Computed values

Within rev-vdW-DF2, CH3O(ads) on Ru(0001) at a preadsorbed TMM coverage of 2.9 nm⁻² (1.02 nm² cell, tmm: trimethylenemethane) is found to have a net Bader charge on the adsorbate of -0.53 e, a work function change on adsorption of -0.12 eV and a highest harmonic wavenumber of the adsorbate of 2964 cm-1. tetragonal (P42/nmc) ZrO2 with Mg on 3.12% of the cation sites, compensating vacancies on 1.56% of the O sites and uncompensated vacancies on 3.12% of the O sites (stress-free, one quasi-random Zr31MgO61 cell) was studied in r²SCAN+rVV10, where its volume per cation site equals 33.31 Å³. Within GGA-PBEsol, F_i at the NiSi2(111)/3C-SiC(111) CSL interface (both surfaces Si-terminated) (one solute atom per 1.13 nm², matched at 9:13 surface cells, rotated by 13.9°, SiC strained by 2.9% and 2.9%) (remark: the same calculation in r2SCAN missed its lab check; an idealized interface, with no sites tried inside the SiC; the conductor would break within itself first; includes a transfer of charge that parted faces wouldn't have) is found to have a Rice-Wang change in the work of separation per solute atom (negative if embrittling) (solute on the SiC fracture surface) of -3.07 eV. An O atom (of a hydroxyl; neighbours Ga at 1.95 Å (which has 5 O), In at 2.12 Å (6 O); H at 0.982 Å; 0.98 Å from the defect) at interstitial H (charge +1; as a hydroxyl; nearest metals Ga at 2.3 Å, Ga at 2.6 Å, In at 2.8 Å, Zn at 2.9 Å and In at 3.0 Å) in InGaZnO4 (amorphous, quench rate = 3 K/ps) was studied in HSE06 on r²SCAN geometries (remark: such values missed their lab check; a learned potential made the glass; includes a lasting rearrangement of the glass; the sign means little, as η is near 1), where its quadrupole coupling C_Q of ¹⁷O equals 5.75 MHz and its field-gradient asymmetry η equals 0.93.